Simulation summary

DFT-r2SCAN gives the (010) surface plane of Ti₂CuSi₄ (Cmcm) a γ_surf of 1.79 J/m^2. DFT-r2SCAN gives Hf5N4 (P-3m1) a phonon-limited electrical resistivity at room temperature in the lowest-resistivity direction of 26.86 μΩ cm.